First-principles data

When trigonal ordered PtSe$_{1.5}$S$_{0.5}$ in P$\bar{3}$m1, #164 (600 K) is calculated with r²SCAN+rVV10, the lattice thermal conductivity along the a axis is 23 W/mK, the phonon thermal conductivity along b is 23 W/mK and the lattice part of the thermal conductivity along c is 1.5 W/mK.
We ran DFT (r2SCAN) on rhombohedral Bi$_{2}$MgSnO$_{6}$ in R3, #146 (300 K) and found that its phonon thermal conductivity is 3.7 W/mK, its phonon thermal conductivity of the isotopically pure crystal is 3.7 W/mK, its lattice thermal conductivity at a grain size of 100 nm is 2.4 W/mK, its thermal diffusivity of the lattice is 1.5 mm²/s, its constant-volume heat capacity is 2.52 MJ/(m³ K) and its heat-capacity-weighted phonon–phonon linewidth in per cent of frequency is 4.1.